DFT results

Crystal	System	Functional	IAO partial charge of Cu [e]	Mean intrinsic atomic orbital charge per benzotriazole ligand [e]	⟨q_IAO⟩ of the H₂O ligands [e]	IAO charge on the most positive H [e]	Nα − Nβ on Cu
dication [Cu(C₆H₅N₃)₂(H₂O)₄]²⁺ in water	octahedral, doublet, ligand bound by 2 ring N, protonated at ring N ×2; ligand, in any protonation state: benzotriazole	ωB97M-V/SMD//B3LYP-D4 with no outer waters	1.40	0.16	0.07	0.438	0.76